First-principles data

When tetragonal-phase MoSi2(110) / TiN(111) (Ti-terminated) coincidence interface containing interstitial B (1 solute per 0.71 nm², 4:9 surface unit cell match, twist angle 0.1°, TiN strain 0.9% and 0.6%) is calculated with r2SCAN meta-GGA (remark: not checked against measurements; an idealized interface, with no sites tried inside the TiN; the conductor would break within itself first), the EFS^seg, bulk MoSi2 interstitial site to MoSi2 fracture surface (negative if bound) is -1.52 eV.